DFT results

Compound, Case, Method, net charge on each Sb atom from Hirshfeld population analysis [e], Hirshfeld spin population per Sb atom
gaseous Sb2⁺, "doublet, cation of: diantimony", ωB97X-D3(BJ), 0.50, 0.50